anatase (TiO2), Fe substituting for Ti, charge +2, spin 2, about Cs symmetry, nucleus: O with 1 Fe at 1.78 Å and 2 Ti at 2.03 to 2.06 Å, 1.78 Å from the atom with the most spin | DD-PBE0 on HSE06 geometries (remark: a lower, rearranged state exists) | isotropic ¹⁷O hyperfine coupling a -2.04 MHz | axial ¹⁷O hyperfine coupling b (A∥ = a + 2b) 5.54 MHz | quadrupole coupling eQVzz/h of ¹⁷O -6.50 MHz | net spin on the atom (in its Voronoi cell) 0.080 electrons
gas-phase reaction Zr(iPr)Cl3 → ZrCl3 + iPr | r²SCAN-D4//PBE0-D3(BJ) (remark: not checked against measurements) | bond dissociation enthalpy at 298 K 242.6 kJ/mol
low-density a-InGaZnO4 (ρ = 4.75 g/cm³), O atom (neighbours Ga at 1.81 Å (which has 4 O), In at 2.09 Å (5 O), Zn at 2.18 Å (5 O), In at 2.41 Å (5 O)), quenched, defect-free, sample ID 8 | LAK ΔSCF on r²SCAN geometries (remark: not checked against measurements; a learned potential made the glass) | core-level O 1s binding-energy shift (relative to its element's mean in the defect-free film) -0.07 eV
ZnAu3 [Cmce], crystal structure from r²SCAN, lattice constants ordered c < b < a | r2SCAN | ballistic conductance per area (across the (001) plane) 0.404 ×10¹⁵ S/m² | ballistic conductance per area (across the (100) plane) 0.348 ×10¹⁵ S/m² | ballistic conductance per area (across the (010) plane) 0.416 ×10¹⁵ S/m² | ballistic conductance per area (across the (110) plane) 0.416 ×10¹⁵ S/m² | ballistic conductance per area (across the (101) plane) 0.403 ×10¹⁵ S/m² | ballistic conductance per area (across the (011) plane) 0.422 ×10¹⁵ S/m²
hexagonal GaN, Ir interstitial, N↑ − N↓ equivalent to 1 μB at q = 0 and 0 μB at q = -1 | HSE06 (remark: such values missed their lab check) | emission width at 0 K (hole capture at charge -1) 0.43 eV
gas-phase reaction Al(NMe2)3 → AlH(NMe2)2 + MeN=CH2 | ωB97M(2)//PBE0-D3(BJ) (remark: not checked against measurements) | activation enthalpy at 298 K (one step) 185.0 kJ/mol
O vacancy near the interface of SiO2 on the (0001) and (000-1) faces of 4H-SiC, 4H-SiC(000-1)/a-SiO2, C face, interface 2, 2.5 Å into a-SiO2, site coordinated by 2 Si | HSE06 (remark: one site in one model; this method missed its lab check) | isotropic Si-29 hyperfine coupling of the atom with the most spin (charge state -1) -665.1 MHz
CoCp2 adsorbed on Co/Si-terminated CoSi(100) precovered with 20.5 Co per nm², supercell area of 1.56 nm² | rev-vdW-DF2 (remark: this method missed its lab check on clean surfaces; it may split as it lands) | adsorption energy (negative if bound) -1.78 eV | change in adsorption energy from the clean surface (positive if weaker) -0.35 eV
gaseous CHClBrI, name: bromochloroiodomethane | r²SCAN-D4//ωB97X-D3(BJ) (remark: this method's mean absolute error is over its lab check's limit) | vertical ionization energy 9.40 eV
loss of one Cl atom from adsorbed AlHCl2 to the Al/Ir-terminated IrAl(110) surface, leaving AlHCl* and Cl* | harmonic transition-state theory on RPBE//rev-vdW-DF2 (remark: a bond is so stretched that an adsorbate may be little more than its pieces) | log10 of the forward rate constant in s⁻¹ (200 °C) 8.2 | log10 of the forward rate constant in s⁻¹ (300 °C) 8.9 | log10 of the forward rate constant in s⁻¹ (400 °C) 9.5 | log10 of the backward rate constant in s⁻¹ (300 °C, per site at unit coverages) 11.3
the gas-phase reaction CoCp(CO)2 + SiH(NH2)3 → CoH(CO)2 + Si(NH2)3(cyclo[CHCHCHCHCH]), second reactant: a molecular model of a hydride on nitride; surface modeled: silicon nitride | transition-state theory with Eckart tunneling on ωB97M-V//ωB97X-D3(BJ) (remark: not checked against measurements; another of the model's groups binds in the highest saddle, which may lie too low; needs a change of spin, so may be far slower) | log10 of the rate constant in cm³ molecule⁻¹ s⁻¹ (100 °C, triplet path, high-pressure limit) -32.0 | log10 of the rate constant in cm³ molecule⁻¹ s⁻¹ (200 °C, triplet path, high-pressure limit) -28.3 | log10 of the rate constant in cm³ molecule⁻¹ s⁻¹ (300 °C, triplet path, high-pressure limit) -26.0 | log10 of the rate constant in cm³ molecule⁻¹ s⁻¹ (400 °C, triplet path, high-pressure limit) -24.4
bare Rh(111), O atom (in OS; bonded to S) of reacted SOCl2 (split into OS (on Rh) and 2 × Cl (on Rh)), coverage 1.01 per nm² | RPBE ΔSCF on r²SCAN+rVV10 geometries (remark: other products may be lower) | core-level O 1s binding energy (from the Fermi level, calibrated to one measured line) 529.91 eV